Calculated properties

CoSi (P2₁3, #198), free-standing (111) slab, 1.77 nm thick,, thickness: 28 atomic layers, surfaces: nonequivalent, top termination: Co, cut 0.71 Å above the next Si layer by PBEsol on rescaled r²SCAN geometries (remark: functionals differ widely on its moments) -> maximum atomic magnetic moment 0.34 μ_B, minimum atomic magnetic moment m_min (negative when opposite to the largest moment) -0.05 μ_B, Σμ_i over all atoms in the 56-atom cell 2.82 μ_B
ZnTe (F4̄3m, #216), (111) cleavage, cleaved between atomic layers 2.65 Å apart, one surface Zn-terminated and the other Te-terminated by DFT-r2SCAN (remark: may depend on the slab's thickness) -> largest site magnetic moment with the two halves moved rigidly far apart 0.11 μ_B
Ni (Fm3̄m, #225), freestanding [100]-oriented nanowire, 0.59 nm in diameter,, 9-atom repeat unit by RPBE on rescaled PBEsol geometries -> maximum atomic magnetic moment 0.83 μ_B, minimum atomic magnetic moment m_min (negative when opposite to the largest moment) 0.73 μ_B, Σμ_i over all atoms in the 9-atom cell 7.01 μ_B
Al3Ti (I4/mmm), free-standing 0.43 nm diameter [001] nanowire, D022 structure, 8 atoms per repeat, as Al6Ti2 by PBEsol on rescaled r²SCAN geometries (remark: partly reconstructed from the ideal cut) -> maximum atomic magnetic moment 1.38 μ_B, minimum atomic magnetic moment m_min (negative when opposite to the largest moment) -0.02 μ_B, Σμ_i over all atoms in the 8-atom cell 2.78 μ_B
MoP (P6̄m2, #187), free-standing (112̄0) slab, 0.65 nm thick,, thickness: 4 atomic layers, adsorbate: N (ordered, top side only), coverage: 5.6 atoms/nm² by PBEsol on rescaled r²SCAN geometries (remark: functionals differ widely on its moments) -> maximum atomic magnetic moment 0.11 μ_B, minimum atomic magnetic moment m_min (negative when opposite to the largest moment) -0.01 μ_B, Σμ_i over all atoms in the 9-atom cell 0.14 μ_B
TaC (Fm3̄m, #225), (111) cleavage, cleaved between atomic layers 1.29 Å apart, one surface C-terminated and the other Ta-terminated by DFT-r2SCAN (remark: r2SCAN probably overstates the clean faces' magnetism) -> max. atomic magnetic moment (rigid opening displacement δ = 2.6 Å) 0.29 μ_B, max. atomic magnetic moment (rigid opening displacement δ = 3.6 Å) 0.36 μ_B, largest site magnetic moment with the two halves moved rigidly far apart 0.39 μ_B
TiSi2 (Fddd), free-standing 0.43 nm diameter [001] nanowire, with a the shortest axis and c the longest, 9 atoms per repeat, as Ti3Si6 by RPBE on rescaled r²SCAN geometries (remark: partly reconstructed from the ideal cut) -> maximum atomic magnetic moment 0.72 μ_B, minimum atomic magnetic moment m_min (negative when opposite to the largest moment) -0.02 μ_B, Σμ_i over all atoms in the 9-atom cell 1.48 μ_B
Mo₃Al (Pm3̄n, #223), freestanding [110]-oriented nanowire, 0.81 nm in diameter,, 24 atoms/cell, cell formula Al₆Mo₁₈ by RPBE on rescaled r²SCAN geometries (remark: functionals differ widely on its moments; its moments gain little, and may vanish with more k-points) -> maximum atomic magnetic moment 0.00 μ_B
Re (P6₃/mmc, #194), freestanding [101̄0]-oriented nanowire, 1.05 nm in diameter,, 28-atom repeat unit by RPBE on rescaled r²SCAN geometries (remark: functionals differ widely on its moments) -> maximum atomic magnetic moment 0.00 μ_B
Ta (Im-3m), free-standing 2.96 nm thick (111) film, 31 atomic layers by RPBE on rescaled r²SCAN geometries (remark: functionals differ widely on its moments) -> maximum atomic magnetic moment 0.00 μ_B
Os (P6₃/mmc, #194), free-standing (112̄0) slab, 3.01 nm thick,, 22-layer slab by PBEsol on rescaled r²SCAN geometries (remark: functionals differ widely on its moments) -> maximum atomic magnetic moment 0.00 μ_B
TaN (Fm3̄m, #225), free-standing (110) slab, 0.78 nm thick,, 5-layer slab by PBEsol on rescaled r²SCAN geometries -> maximum atomic magnetic moment 0.12 μ_B, minimum atomic magnetic moment m_min (negative when opposite to the largest moment) 0.00 μ_B, Σμ_i over all atoms in the 10-atom cell 0.27 μ_B
CoSi₂ (Fm3̄m, #225), decohesion at a (111) layer of chromium atoms substituting for cobalt, fluorite-type structure, 2.05 Cr per nm² (1 per 4 primitive surface cells), charge-neutral cell, cleaved between atomic planes 1.53 Å apart, Si-terminated on both sides by DFT-r2SCAN -> max. atomic magnetic moment (rigid opening displacement δ = 0.25 Å) 1.95 μ_B, max. atomic magnetic moment (rigid opening displacement δ = 0.45 Å) 2.04 μ_B, max. atomic magnetic moment (rigid opening displacement δ = 0.65 Å) 2.07 μ_B, max. atomic magnetic moment (rigid opening displacement δ = 0.9 Å) 2.08 μ_B, max. atomic magnetic moment (rigid opening displacement δ = 1.4 Å) 2.06 μ_B, max. atomic magnetic moment (rigid opening displacement δ = 2.2 Å) 2.12 μ_B
Ru (P63/mmc), free-standing 0.68 nm thick (11-20) film, 5 atomic layers, with 5 Cl atoms/nm² adsorbed in an ordered layer on the top face by RPBE on rescaled r²SCAN geometries (remark: functionals differ widely on its moments) -> maximum atomic magnetic moment 0.49 μ_B, minimum atomic magnetic moment m_min (negative when opposite to the largest moment) -0.37 μ_B, Σμ_i over all atoms in the 11-atom cell 0.28 μ_B
Ag (Fm3̄m, #225), free-standing (111) slab, 0.71 nm thick,, thickness: 3 atomic layers, adsorbate: N (ordered, top side only), coverage: 6.9 atoms/nm² by DFT-r2SCAN (remark: magnetic here, unlike the bulk, perhaps spuriously; the adsorbed layer is unstable against desorbing as molecules) -> maximum atomic magnetic moment 0.06 μ_B, minimum atomic magnetic moment m_min (negative when opposite to the largest moment) 0.00 μ_B, Σμ_i over all atoms in the 7-atom cell 0.07 μ_B
LiF (Fm3̄m, #225), (111) cleavage, cleaved between atomic layers 1.15 Å apart, one surface Li-terminated and the other F-terminated by DFT-r2SCAN (remark: may depend on the slab's thickness) -> largest site magnetic moment with the two halves moved rigidly far apart 0.44 μ_B